DFT-HSE06 run on As3Np4P (Im-3m) (remark: doubtful: it includes the strain energy of another functional's geometry) finished: formation energy referenced to the Pm-3m phases of NpAs and NpP = 9.640 meV per atom